## supported Al_6 cluster on bare α-Al2O3(0001), non-reacted adsorption configuration
HSE06+D3(BJ)//r2SCAN+rVV10 results
remark: the same calculation in r2SCAN+rVV10 missed its lab check; the flat form isn't level
energy of the heaped or upright form less the flat-lying form: -0.69 eV

## supported Ni_5 cluster on bare TiN(111), Ti-terminated, non-reacted adsorption configuration
RPBE results
remark: the same calculation in r2SCAN+rVV10 missed its lab check; the slab's magnetism may be an artefact
energy of the heaped or upright form less the flat-lying form: 1.74 eV